{"formula": "amorphous mixed oxide of indium, gallium and zinc in the atomic proportions 1:3:6", "case": "Zn atom (neighbours O at 1.89, 1.93, 2.01 and 2.05 Å; nearest metal In at 3.08 Å; 4.38 Å from the defect) at an O vacancy (charge +1; the missing O was bonded to 1 Ga and 3 Zn; nearest metals Ga at 1.7 Å, Zn at 2.1 Å, Zn at 2.4 Å, Zn at 2.7 Å and Zn at 3.3 Å)", "xc": "r²SCAN", "remark": "a learned potential made the glass; this form is never the stable one in HSE06", "net s spin on the atom (in its PAW sphere) [electrons]": 0.005, "net p spin on the atom (in its PAW sphere) [electrons]": 0.004, "net d spin on the atom (in its PAW sphere) [electrons]": 0.001}
{"formula": "amorphous mixed oxide of indium, gallium and zinc in the atomic proportions 4:2:3", "case": "O atom (neighbours Zn at 2.04 Å (which has 4 O), In at 2.17 Å (5 O), In at 2.24 Å (5 O), In at 2.26 Å (5 O); 2.33 Å from the defect) at interstitial H (charge 0; as H on metal; nearest metals In at 2.0 Å, In at 2.2 Å, Ga at 2.3 Å, In at 2.5 Å and In at 3.3 Å)", "xc": "r²SCAN", "remark": "a learned potential made the glass; this form is never the stable one in HSE06", "net s spin on the atom (in its PAW sphere) [electrons]": 0.004, "net p spin on the atom (in its PAW sphere) [electrons]": 0.091}
{"formula": "melt-quenched amorphous InGaZnO4 (quench rate 3 K/ps)", "case": "O atom (neighbours Ga at 1.96 Å (which has 4 O), Ga at 1.96 Å (4 O), Zn at 2.13 Å (5 O), In at 2.30 Å (6 O); 2.68 Å from the defect) at an O vacancy (charge +1; the missing O was bonded to 1 In, 1 Ga and 2 Zn; nearest metals In at 1.7 Å, Ga at 2.0 Å, Zn at 2.3 Å, Zn at 2.6 Å and Ga at 3.5 Å)", "xc": "HSE06 on r2SCAN geometries", "remark": "a learned potential made the glass; this form is never the stable one in HSE06", "net s spin on the atom (in its PAW sphere) [electrons]": 0.004, "net p spin on the atom (in its PAW sphere) [electrons]": 0.037}
{"formula": "amorphous In-Ga-Zn oxide (In:Ga:Zn = 2:1:2)", "case": "In atom (neighbours O at 2.07, 2.10, 2.14, 2.16 and 2.24 Å; nearest metal In at 3.28 Å; 3.49 Å from the defect) at an O vacancy (charge +1; the missing O was bonded to 2 In, 1 Ga and 1 Zn; nearest metals Zn at 1.9 Å, In at 2.2 Å, Ga at 2.4 Å, In at 2.6 Å and Zn at 3.1 Å)", "xc": "LAK on r2SCAN geometries", "remark": "a learned potential made the glass; it may ionize in a larger cell; this form is never the stable one in HSE06", "net s spin on the atom (in its PAW sphere) [electrons]": 0.003, "net p spin on the atom (in its PAW sphere) [electrons]": 0.000, "net d spin on the atom (in its PAW sphere) [electrons]": 0.001}
{"formula": "amorphous In-Ga-Zn oxide (In:Ga:Zn = 2:3:1)", "case": "In atom (neighbours O at 2.09, 2.12, 2.13, 2.21 and 2.48 Å; nearest metal Zn at 3.19 Å; 2.52 Å from the defect) at interstitial H (charge 0; as H on metal; nearest metals Zn at 1.8 Å, Ga at 2.2 Å, In at 2.5 Å, Ga at 3.2 Å and Ga at 3.4 Å)", "xc": "LAK on r2SCAN geometries", "remark": "a learned potential made the glass; the structure isn't a minimum in HSE06; this form is never the stable one in HSE06", "net s spin on the atom (in its PAW sphere) [electrons]": -0.006, "net p spin on the atom (in its PAW sphere) [electrons]": -0.006, "net d spin on the atom (in its PAW sphere) [electrons]": 0.000}
{"formula": "amorphous In-Ga-O with In:Ga = 1:2", "case": "Ga atom (neighbours O at 1.82, 1.87 and 1.90 Å; nearest metal Ga at 3.11 Å; 1.67 Å from the defect) with the most spin in its sphere at an O vacancy (charge +1; the missing O was bonded to 1 In and 2 Ga; nearest metals Ga at 1.7 Å, In at 2.1 Å, Ga at 2.5 Å, In at 3.1 Å and Ga at 3.6 Å)", "xc": "HSE06 on r2SCAN geometries", "remark": "a learned potential made the glass; this form is never the stable one in HSE06", "net s spin on the atom (in its PAW sphere) [electrons]": 0.072, "net p spin on the atom (in its PAW sphere) [electrons]": 0.088, "net d spin on the atom (in its PAW sphere) [electrons]": 0.009}
{"formula": "amorphous mixed oxide of indium, gallium and zinc in the atomic proportions 1:3:2", "case": "In atom (neighbours O at 2.05, 2.08, 2.14 and 2.28 Å; nearest metal Ga at 2.87 Å; 5.02 Å from the defect) at an O vacancy holding one H (charge 0; as H on metal; the missing O was bonded to 2 Ga and 1 Zn; nearest metals Ga at 1.9 Å, Zn at 1.9 Å, Ga at 2.5 Å, Ga at 3.2 Å and In at 3.4 Å)", "xc": "LAK on r2SCAN geometries", "remark": "a learned potential made the glass; this form is never the stable one in HSE06", "net s spin on the atom (in its PAW sphere) [electrons]": 0.066, "net p spin on the atom (in its PAW sphere) [electrons]": 0.045, "net d spin on the atom (in its PAW sphere) [electrons]": 0.014}
{"formula": "amorphous Ga-Zn oxide (Ga:Zn = 2:1)", "case": "Ga atom (neighbours O at 1.88, 1.93 and 1.97 Å; H at 1.84 Å; nearest metal Ga at 2.93 Å; 1.84 Å from the defect) with the most spin in its sphere at an O vacancy holding one H (charge 0; as H on metal; the missing O was bonded to 2 Ga and 2 Zn; nearest metals Ga at 1.9 Å, Zn at 2.1 Å, Ga at 2.1 Å, Zn at 3.2 Å and Ga at 3.2 Å)", "xc": "r²SCAN", "remark": "a learned potential made the glass; this form is never the stable one in HSE06", "net s spin on the atom (in its PAW sphere) [electrons]": 0.118, "net p spin on the atom (in its PAW sphere) [electrons]": 0.104, "net d spin on the atom (in its PAW sphere) [electrons]": 0.005}
{"formula": "amorphous mixed oxide of indium, gallium and zinc in the atomic proportions 3:1:2", "case": "In atom (neighbours O at 2.11, 2.14, 2.15, 2.18 and 2.20 Å; nearest metal In at 3.13 Å; 2.02 Å from the defect) at an O vacancy (charge +1; the missing O was bonded to 3 In; nearest metals In at 2.0 Å, In at 2.0 Å, In at 2.2 Å, Ga at 3.5 Å and Zn at 3.7 Å)", "xc": "HSE06 on r2SCAN geometries", "remark": "a learned potential made the glass; this form is never the stable one in HSE06", "net s spin on the atom (in its PAW sphere) [electrons]": 0.031, "net p spin on the atom (in its PAW sphere) [electrons]": 0.026, "net d spin on the atom (in its PAW sphere) [electrons]": 0.010}
{"formula": "amorphous mixed oxide of indium, gallium and zinc in the atomic proportions 1:2:1", "case": "In atom (neighbours O at 2.14, 2.17, 2.19, 2.19 and 2.20 Å; nearest metal Zn at 3.10 Å; 1.94 Å from the defect) at an O vacancy (charge +1; the missing O was bonded to 1 In, 2 Ga and 1 Zn; nearest metals Ga at 1.8 Å, In at 1.9 Å, Ga at 2.5 Å, Zn at 2.6 Å and Ga at 3.8 Å)", "xc": "LAK on r2SCAN geometries", "remark": "a learned potential made the glass; this form is never the stable one in HSE06", "net s spin on the atom (in its PAW sphere) [electrons]": 0.032, "net p spin on the atom (in its PAW sphere) [electrons]": 0.033, "net d spin on the atom (in its PAW sphere) [electrons]": 0.012}
{"formula": "amorphous Ga-Zn-O with Ga:Zn = 5:1", "case": "O atom (neighbours Ga at 1.90 Å (which has 6 O), Ga at 1.93 Å (5 O), Ga at 2.10 Å (6 O), Zn at 2.13 Å (4 O); 2.58 Å from the defect) at interstitial H (charge 0; as H on metal; nearest metals Zn at 1.8 Å, Zn at 2.3 Å, Ga at 2.5 Å, Ga at 2.9 Å and Ga at 3.1 Å)", "xc": "HSE06 on r2SCAN geometries", "remark": "a learned potential made the glass; this form is never the stable one in HSE06", "net s spin on the atom (in its PAW sphere) [electrons]": 0.002, "net p spin on the atom (in its PAW sphere) [electrons]": 0.054}
{"formula": "amorphous Ga-Zn-O with Ga:Zn = 1:5", "case": "Zn atom (neighbours O at 1.92, 1.96, 1.99 and 2.10 Å; nearest metal Zn at 2.79 Å; 4.49 Å from the defect) at an O vacancy (charge +1; the missing O was bonded to 1 Ga and 3 Zn; nearest metals Ga at 1.5 Å, Zn at 1.9 Å, Zn at 2.2 Å, Zn at 2.3 Å and Zn at 3.4 Å)", "xc": "HSE06 on r2SCAN geometries", "remark": "a learned potential made the glass; this form is never the stable one in HSE06", "net s spin on the atom (in its PAW sphere) [electrons]": 0.002, "net p spin on the atom (in its PAW sphere) [electrons]": 0.003, "net d spin on the atom (in its PAW sphere) [electrons]": 0.002}